Calculations on Lu2CrO6 (I-42m) with B1WC yield a computed smallest direct gap of 3.987 eV.